Computed values

Compound	Space group	Functional	Mean distance d_avg of the 4 nearest atoms from the Hg site [Å]
Hg6S3Se2Te	Cm	GGA-PBEsol	2.635